r²SCAN run on YSc4Al5 (space group P4/mmm, no. 123), neutral Sc vacancy, Wyckoff site 2g, x = 0, y = 0, z = 0.21, scandium-rich environment finished: formation energy of the unrelaxed defect = 1.87 eV, ΔM_tot = 0.0 μ_B
r²SCAN run on LaRhGe3 (1 0 1) surface (space group I4mm, no. 107), terminated by a half-occupied layer of La, with Ge beneath finished: electron work function = 3.10 eV
r2SCAN+rVV10 with HSE06 band edges run on CdZnSe2 (space group Cm, no. 8), Se self-interstitial, growth conditions most conducive to defect formation finished: formation energy (E_F = E_g/2) = 1.83 eV
DD-RSH-CAM run on AgCu2PSe4 (space group I-42m), interstitial H finished: (+/−) charge transition level above the VBM = 0.97 eV, (+/−) charge transition level below the CBM = 0.60 eV
HSE run on Ba2ZnS3 (0 0 1) surface (space group Pnma, no. 62), Ba-terminated, with S beneath, from the bulk band edges finished: EA = 0.75 eV
HSE run on Zn4O3S (space group I-42m), (110) surface, ending in Zn over 2 O, from the bulk band edges finished: EA = 3.99 eV
r2SCAN+rVV10 with HSE06 band edges run on cinnabar-type HgSe, substitutional Co impurity at the Hg site (remark: further charges may be stable) finished: (+/0) charge transition level above the VBM = 0.15 eV, (+/0) charge transition level below the CBM = 1.28 eV, (0/−) charge transition level above the VBM = 1.38 eV, (0/−) charge transition level below the CBM = 0.04 eV
r2SCAN+rVV10 with HSE06 band edges run on Ag2HgSnTeSe3 (space group Cm), Te vacancy, in the growth that favours it most (remark: further charges may be stable) finished: defect formation energy ΔH_D,q (q = 0, E_F = E_V) = 1.31 eV
r²SCAN run on AgTeO2(NO3) (space group Pbcn), (100) surface, ending in O over O and AgTeON, from the bulk band edges finished: ionization energy = 6.73 eV
r²SCAN run on Sc2O3 (01-12) surface (space group R-3c, no. 167), O-terminated, with Sc beneath finished: surface relaxation Δz of the outer O atoms (relative to the slab center, outward positive) = -0.09 angstrom
r2SCAN+U run on Cu3Mn2F12·12H2O (1 0 1) surface (space group P-1, no. 2), terminated by 4 H, with 2 F beneath, from the bulk band edges finished: EA = 4.41 eV
r²SCAN run on NbN (space group Fm-3m, no. 225), dilute Se solute (remark: it replaces N) finished: solution energy at the solubility limit = 3.21 eV, misfit volume ΔV = 16.2 Å³ per solute atom
HSE run on Sr(N3)2 (space group Fddd), (010) surface, ending in 2 N over SrN2, from the bulk band edges finished: ionization energy = 6.71 eV
r2SCAN+rVV10 run on Nb2MoS6 (space group C2/m, no. 12) finished: monolayer work function = 5.82 eV, layer height h from lowest to highest nucleus = 3.22 angstrom, interlayer d-spacing of the bulk = 6.06 angstrom, closest atomic contact between neighboring layers = 3.50 angstrom
r²SCAN run on Gd6MoO12 (space group R-3, no. 148) finished: d_NN(Mo–O) = 1.94 angstrom, d_NN(Gd–O) = 2.22 angstrom
r2SCAN+rVV10 with HSE06 band edges run on CdGa4Sb4Se (space group R3m, no. 160), Se vacancy, growth conditions most conducive to defect formation finished: defect formation energy ΔH_D,q (q = +2, E_F = E_V) = 2.10 eV, defect formation energy ΔH_D,q (q = +1, E_F = E_V) = 2.14 eV, defect formation energy ΔH_D,q (q = 0, E_F = E_V) = 1.46 eV, defect formation energy ΔH_D,q (q = -1, E_F = E_V) = 2.10 eV, defect formation energy ΔH_D,q (q = -2, E_F = E_V) = 2.75 eV
r2SCAN+rVV10 run on BaCaAg2As2 (10-11) surface (space group P-3m1, no. 164), terminated by a half-occupied layer of Ca, with Ag beneath finished: γ_surf = 0.82 J/m2
r2SCAN+rVV10 on a learned potential's paths run on TlIn5S6 (space group P2_1/m, no. 11), S(i) diffusion, path: the easiest finished: diffusion energy barrier = 1.49 eV
r²SCAN run on TixZr1−xC (x = 0.733) (space group Fm-3m, no. 225), random alloy finished: alloy formation energy relative to the end members = 64.1 meV per atom, regular-solution interaction parameter = 0.655 eV per shared site, D_calc = 5.41 g/cm³, unit-cell volume increase over the Vegard value = 0.9 %
HSE run on α-Al2O3 (space group R-3c), Ca on Al's site next to Ga on Al's site (remark: some electrons of Ca_Al–Ga_Al(-3) may be the host's own; some electrons of Ga_Al(-2) may be the host's own) finished: association energy (Fermi level at the conduction band minimum, isolated defects minus complex) = -0.56 eV
HSE run on MoS2, Ag migration by the interstitial mechanism, bulk 2H, charge +1 (remark: this method missed its lab check) finished: diffusion barrier in the (0 0 1) plane = 0.40 eV
r2SCAN with HSE06 band edges run on Sr3ZnPdO6 (space group R-3c, no. 167), O self-interstitial finished: zero-phonon line for hole capture in charge state -1 = 2.63 eV, Franck–Condon relaxation energy on hole trapping by the -1 charge state = 1.78 eV, emission peak energy for radiative hole capture in charge state -1 = 0.84 eV, spectral width of the emission at T = 300 K (h⁺ capture, initial q = -1) = 0.73 eV
r²SCAN run on wurtzite BeO (space group P6_3mc, no. 186), Si(i) diffusion, q=+4 (remark: In r2SCAN another form that isn't compact lies up to 0.5 eV below the one that the barrier counts from) finished: migration energy in the (0 0 1) plane = 2.56 eV, three-dimensional diffusion barrier (upper limit) = 2.73 eV
HSE run on Ti0.925Ce0.075O2 (space group Pbca), random alloy finished: calculated electronic band gap E_g with SOC included = 3.80 eV
HSE run on β-Si3N4 (space group P6_3/m, no. 176), C-O pair (C(Si)–O(N)) (remark: C_Si–O_N(-7) can rearrange into a lower defect; the host may rearrange around C_Si–O_N(-7); C_Si–O_N(-7) may not be converged; some electrons of C_Si–O_N(-7) may be the host's own; C_Si(-4) can rearrange into a lower defect; some electrons of C_Si(-4) may be the host's own; C_Si(-4) may not be converged; the host may rearrange around O_N(-3); some electrons of O_N(-3) may be the host's own) finished: association energy (Fermi level at the conduction band minimum, isolated defects minus complex) = 0.36 eV
r²SCAN run on G-phase Hf6Co16Si7 (1 1 1) surface, Co-terminated, with 3 Si beneath finished: electron work function = 4.20 eV
HSE run on 4H-SiC, Be-F pair (Be(Si)–F(i)) (remark: Be_Si–F_i can rearrange into a lower defect) finished: total magnetic moment in charge state 0 = 1 μ_B, total magnetic moment in charge state -1 = 0 μ_B, total magnetic moment in charge state -3 = 0 μ_B
HSE run on KAsF6 (11-20) surface (space group R-3, no. 148), F-terminated, with F and F beneath, from the bulk band edges finished: EA = 3.27 eV
HSE run on SnS (0 2 1) surface (space group Cmcm, no. 63), Sn-terminated, with S beneath, from the bulk band edges finished: EA = 3.70 eV; vs experimental value: SnS (Pnma): electron affinity = 3.65 eV (single crystal, 300 K, XPS and IPES)
r²SCAN run on YCoGa (space group Pnma), (100) surface, ending in Y over Co finished: on-site magnetic moment μ of the outermost Co atoms = 1.45 μ_B
r2SCAN+U+rVV10 run on Mn2IBr3 (space group P-3m1, no. 164) finished: net spin moment = 0.00 μB per atom
r2SCAN+rVV10 run on HgSnSe (0001) surface (space group P3m1, no. 156), Se-terminated, with Sn beneath finished: electron work function = 5.41 eV